Simulation summary

With HSE06-D3(BJ)//r²SCAN+rVV10, we obtain for the reaction Sn* + 4 F* + 2 CF3COOH(g) → Sn vacancy + SnF2(CF3COO)2(g) + 2 HF(g) at a top Sn atom (originally bonded to 6 F) on SnF4(001) slab (1.65 nm² surface cell) (remark: r2SCAN+rVV10 missed its lab check on which materials etch) an overall reaction energy per atom removed of 3.82 eV.
With r²SCAN+rVV10, we obtain for the reaction Zr* + 4 F* + 4 iPrOH(g) → Zr vacancy + Zr(OiPr)4(g) + 4 HF(g) at a top Zr atom (originally bonded to 6 F; already out on the surface, 6.4 Å from its lattice site) on m-ZrO2(-111) fluorinated to 18.0 F per nm² (with surface reconstruction, 1.33 nm² surface cell) (remark: this method missed its lab check on which materials etch; the surface has many rebuilt forms, and lower ones may exist; the surface is metastable, as it has a lower form) an overall reaction energy per atom removed of 4.37 eV.
Calculations on the reaction Ga* + 3 F* + Hacnac(g) → Ga vacancy + GaF2(acnac)(g) + HF(g) (acnac = 4-iminopent-2-en-2-olate) at a top Ga atom (originally bonded to 5 F) on GaF3(01-12) at its fivefold site (2.01 nm² cell) with rev-vdW-DF2//r²SCAN+rVV10 (remark: r2SCAN+rVV10 missed its lab check on which materials etch) yield an overall reaction energy per atom removed of 2.74 eV.
With ωB97M-V//r²SCAN+rVV10, we obtain for the reaction Al* + 3 F* + 2 CF3COOH(g) → Al vacancy + AlF(CF3COO)2(g) + 2 HF(g) at a top Al atom (originally bonded to 6 F) on α-AlF3(01-12) at its sixfold-coordinated site (1.92 nm² surface cell) (remark: r2SCAN+rVV10 missed its lab check on which materials etch) an overall reaction energy per atom removed of 5.47 eV.